Calculated properties

| compound | space group | system | functional | remark | result | observed |
|---|---|---|---|---|---|---|
| AlNbN2 | R-3m | (11-20) surface, 4.3 Å film | PBEsol | - | workfunction 3.97 eV | - |
| monoclinic Ti4Ge2Ni3Si3 | C2 | - | optB88-vdW | - | computed Eg 0.00 eV | - |
| Ru (ruthenium) | - | (0001) face, 4.3 Å thick | PBE | - | workfunction 5.01 eV | work function 5.4 eV (hcp, single crystal, (0001) face) |
| LuScPt2Bi2 | R3m | Au substituting for Pt (next to 4 Bi, 3 Lu and 1 Sc), 1 in 8 | PBE | - | substitutional energy 1.32 eV | - |
| monoclinic Li5TaO5 | C2/m | - | PBEsol | - | unit-cell edge length a 9.690 Å; unit-cell parameter b 3.995 Å; cell parameter along the c axis 5.787 Å | - |
| orthorhombic HgZn3S2Se2 | Pmm2 | P-on-S substitution (next to 4 Zn), on 1 of 8 sublattice sites | r2SCAN | - | unit-cell edge length a 3.961 Å; unit-cell parameter b 3.993 Å; cell parameter along the c axis 11.45 Å; mean distance between the dopant and its 4 nearest neighbours 2.312 Å; ΔV_atom/V_atom 0.033 % | - |
| InGaSeTe | Cm | sheet, 1 layer | PBE+D3(BJ) | - | mean nearest-neighbour distance 2.619 Å; thickness t measured between outermost atomic centres 5.484 Å; unit-cell edge length a 4.044 Å; unit-cell parameter b 6.959 Å | - |
| hexagonal Ga3PAs2(10-10) | P63mc | 3.4 Å thick | HSE06@PBE | - | electron affinity 3.10 eV | - |
| Al2GaB3N3P3 | P31m | - | MS2 | doubtful: it includes the strain energy of another functional's geometry | formation energy -0.71 eV/atom | - |
| hexagonal ordered Ba0.5Sr0.5Au5 | P6/mmm | - | r2SCAN | doubtful: it includes the strain energy of another functional's geometry | formation energy -0.46 eV/atom | - |
| rhombohedral K4BePAs | R3m | - | PET-MAD-S 1.6 (machine-learned potential) | - | formation energy -0.55 eV/atom | - |
| tetragonal YRu2Si2 | I4/mmm | Hf-on-Y substitution, on 1 of 5 sublattice sites | r2SCAN | - | unit-cell edge length a 4.148 Å; cell parameter along the c axis 9.453 Å; mean distance between the dopant and its 18 nearest neighbours 3.183 Å; ΔV_atom/V_atom -1.718 % | - |
| monoclinic SnGe4SeTe4 | Cm | neutral antisite Se on the Te sublattice (site 2 of 4), 30-atom simulation cell | rVV10 | - | average nearest-neighbor outward relaxation at the defect site -0.138 Å; greatest distance moved by any host atom 0.141 Å | - |
| 2H-silicon carbide(10-10) | - | 21.4 Å slab, dangling bonds saturated with H | PBE | - | ionization potential (IP) 4.92 eV | - |
| monoclinic Fe2Ni3Al5(010) | C2/m | 5.9 Å thick | PET-OMat-S (machine-learned potential) | - | γ_surf 1.84 J/m2 | - |
| TaNbTe8 | P422 | - | PBE | - | V/N 30.4 Å³ per atom | - |
| GaAl3N4 | P3m1 | (11-20) surface, 7.8 Å film | PBE+D4 | doubtful: it includes the strain energy of another functional's geometry | γ_surf 2.57 J/m2 | - |
| monoclinic ordered BiBr1.5I1.5 | Cm | two-dimensional crystal, 2 layers thick | LDA | doubtful | electron affinity 4.34 eV | - |
| tetragonal SrAl4 | I4/mmm | La-on-Sr substitution, on 1 of 5 sublattice sites | PBEsol | - | unit-cell edge length a 4.404 Å; cell parameter along the c axis 11.12 Å; mean distance between the dopant and its 16 nearest neighbours 3.449 Å; ΔV_atom/V_atom -0.994 % | - |
| rhombohedral TlVO3 (thallium metavanadate) | R-3 | - | PBEsol | - | effective mass of electrons 4.01 m_0 | - |
| tetragonal Mo2Co(101) | I4/mcm | 9.2 Å thick | PBEsol | - | mean nearest-neighbour distance 2.424 Å; geometric slab thickness excluding atomic radii 7.582 Å; minimum nearest-neighbour distance 2.346 Å | - |
| orthorhombic ordered InTe0.5S0.5(100) | Pmn21 | 4.2 Å thick | PBEsol | - | ionization potential (IP) 5.34 eV | - |
| Ag2AlGaAs2I2 | C2 | (100) surface, 9.2 Å film | r2SCAN | - | electron affinity 4.17 eV | - |
| SnGeO4 | P21/c | - | r2SCAN | doubtful: it includes the strain energy of another functional's geometry | formation energy -1.75 eV/atom | - |
| tetragonal LiOH (lithium hydroxide) | P4/nmm | two-dimensional crystal, 1 monolayer | HSE06+D4 | - | ionization potential (IP) 6.29 eV | - |
| rhombohedral Bi2Te3 (bismuth telluride) | R-3m | two-dimensional crystal, 2 layers thick | LDA | - | electron affinity 4.71 eV | Bi2Te3 (R-3m): electron affinity 5.2 eV |
| trigonal MgSnN2 (magnesium tin nitride) | P3m1 | neutral vacancy on the N sublattice (next to 1 Mg and 3 Sn), referenced to the elemental phases, 36 atoms per supercell, biaxial ε∥ = -2% in (0001) | MACE-MPA-0 (machine-learned potential) | - | defect formation enthalpy ΔHf 1.32 eV | - |
| monoclinic Ge7C | Cm | Al-on-Ge substitution (site 6 of 7), x_Al = 3.57% | PBEsol | - | N(E) within ~0.4 eV of EF 0.126 states/eV per atom | - |
| trigonal InGa2Al3P6 | P31m | - | PET-MAD-S 1.6 (machine-learned potential) | - | formation energy -0.59 eV/atom | - |
| monoclinic La2YLuO6 | Cm | - | PBE | - | wavenumber of the lowest-lying optical phonon at the Brillouin zone centre (negative if imaginary) 76.33 cm^-1 | - |
| tetragonal RuNi(110) | P4/mmm | 16.5 Å thick | PW91 | - | N(E) within ~0.2 eV of EF 1.529 states/eV per atom | - |
| trigonal Hf3TaSe7Te | P3m1 | Sb-on-Ta substitution, on 1 of 4 sublattice sites | PET-OMat-S (machine-learned potential) | doubtful: it includes the strain energy of another functional's geometry | substitutional energy 1.24 eV | - |